Nb2VC2 (space group C2/m) was studied in r2SCAN meta-GGA, where its electrical resistivity due to phonon scattering at 300 K in the direction of highest conductivity (r²SCAN plus any spin-orbit coupling correction) equals 21.25 μΩ·cm.

Within r2SCAN meta-GGA, Mg4NiIn (space group #71) is found to have an electrical resistivity due to phonon scattering at 300 K in the direction of highest conductivity (r²SCAN plus any spin-orbit coupling correction) of 12.26 μΩ·cm.

Within r2SCAN meta-GGA, Zr4CN (space group I41md) is found to have an electrical resistivity due to phonon scattering at 300 K in the direction of highest conductivity (r²SCAN plus any spin-orbit coupling correction) of 37.84 μΩ·cm.

Within r2SCAN meta-GGA, LaMg4Ni (space group Pmma) is found to have an electrical resistivity due to phonon scattering at 300 K in the direction of highest conductivity (r²SCAN plus any spin-orbit coupling correction) of 34.09 μΩ·cm.

Within r2SCAN meta-GGA, Ti4SiC2 (space group Cmcm) is found to have an electrical resistivity due to phonon scattering at 300 K in the direction of highest conductivity (r²SCAN plus any spin-orbit coupling correction) of 18.85 μΩ·cm.

Within r2SCAN meta-GGA, rock-salt YAs is found to have an electrical resistivity due to phonon scattering at 300 K in the direction of highest conductivity (r²SCAN plus any spin-orbit coupling correction) of 35.57 μΩ·cm and a phonon-limited mass resistivity at 300 K of 195.9 μΩ cm g/cm³.

Within r2SCAN meta-GGA, NbMo3 (space group Fm-3m) is found to have an electrical resistivity due to phonon scattering at 300 K in the direction of highest conductivity (r²SCAN plus any spin-orbit coupling correction) of 5.71 μΩ·cm.

Ca2Al3Ge (space group #8) (spin-orbit: if heavy) was studied in r2SCAN meta-GGA, where its electrical resistivity due to phonon scattering at 300 K in the direction of highest conductivity (r²SCAN plus any spin-orbit coupling correction) equals 37.77 μΩ·cm, its resistivity along the most resistive direction divided by that along the least resistive (r²SCAN, any spin-orbit correction included) equals 1.70, its phonon-limited resistivity at 77 K from the Ziman formula (r2SCAN, including any spin-orbit correction) equals 7.27 μΩ·cm, its d ln ρe-ph/dT at T = 300 K (r2SCAN, SOC-corrected where applicable) equals 0.365 % per K, its Drude momentum relaxation time of electrons at 300 K in r2SCAN, with any spin-orbit coupling correction included equals 8.3 fs and its plasma frequency (r2SCAN, with any SOC correction) equals 3.56 eV.

Li7Mg2 (space group #162) was studied in r2SCAN meta-GGA, where its electrical resistivity due to phonon scattering at 300 K in the direction of highest conductivity (r²SCAN plus any spin-orbit coupling correction) equals 11.47 μΩ·cm.

ZrNbSi (space group #139) (spin-orbit: if heavy) was studied in r2SCAN meta-GGA, where its electrical resistivity due to phonon scattering at 300 K in the direction of highest conductivity (r²SCAN plus any spin-orbit coupling correction) equals 14.78 μΩ·cm, its resistivity along the most resistive direction divided by that along the least resistive (r²SCAN, any spin-orbit correction included) equals 1.84, its phonon-limited electrical resistivity at 77 K from the Ziman formula equals 2.03 μΩ·cm, its d ln ρe-ph/dT at T = 300 K (r2SCAN, SOC-corrected where applicable) equals 0.385 % per K, its Drude momentum relaxation time of electrons at 300 K in r2SCAN, with any spin-orbit coupling correction included equals 13.9 fs and its plasma frequency (r2SCAN, with any SOC correction) equals 4.50 eV.

Ti6C3O2 (space group C2/m) was studied in r2SCAN meta-GGA, where its electrical resistivity due to phonon scattering at 300 K in the direction of highest conductivity (r²SCAN plus any spin-orbit coupling correction) equals 24.59 μΩ·cm.

YO (space group #166) was studied in r2SCAN meta-GGA, where its electrical resistivity due to phonon scattering at 300 K in the direction of highest conductivity (r²SCAN plus any spin-orbit coupling correction) equals 28.41 μΩ·cm.

TiVGaN (space group #164) was studied in r2SCAN meta-GGA, where its electrical resistivity due to phonon scattering at 300 K in the direction of highest conductivity (r²SCAN plus any spin-orbit coupling correction) equals 19.88 μΩ·cm.

Within r2SCAN meta-GGA, Zr6N (space group #162) is found to have an electrical resistivity due to phonon scattering at 300 K in the direction of highest conductivity (r²SCAN plus any spin-orbit coupling correction) of 78.40 μΩ·cm.

Ti8C3N4 (space group #12) (spin-orbit: if heavy) was studied in r2SCAN meta-GGA, where its electrical resistivity due to phonon scattering at 300 K in the direction of highest conductivity (r²SCAN plus any spin-orbit coupling correction) equals 19.41 μΩ·cm, its resistivity along the most resistive direction divided by that along the least resistive (r²SCAN, any spin-orbit correction included) equals 1.19, its phonon-limited electrical resistivity at 77 K from the Ziman formula equals 1.01 μΩ·cm, its d ln ρe-ph/dT at T = 300 K (r2SCAN, SOC-corrected where applicable) equals 0.496 % per K, its Drude momentum relaxation time of electrons at 300 K in r2SCAN, with any spin-orbit coupling correction included equals 16.2 fs and its plasma frequency (r2SCAN, with any SOC correction) equals 3.76 eV.

Within r2SCAN meta-GGA, Ti4N3 (space group R-3m) is found to have an electrical resistivity due to phonon scattering at 300 K in the direction of highest conductivity (r²SCAN plus any spin-orbit coupling correction) of 31.12 μΩ·cm.